Calculations on Ca(OH)At (C2/m) with r2SCAN yield an energy above hull (E$_{hull}$) of 0.0 meV per atom, a ρ$_{calc}$ of 4.96 g/cm3 and a formation energy with SOC of -1.845 eV per atom.

Calculations on C$_{22}$H$_{18}$Cl$_2$N$_2$Pd (#2) with r²SCAN+rVV10 shifted to the HSE06 gap yield a threshold energy for direct absorption of 1 per micrometer of 4.14 eV, a calculated offset of the absorption onset above the band gap of 0.25 eV, a threshold energy for direct absorption of 10 per micrometer of 4.49 eV, an optical absorption coefficient for vertical transitions at a wavelength of 589 nm of 0.00 per μm and a photovoltaic efficiency limit of a 0.5 μm film from direct optical transitions of 0.0 %.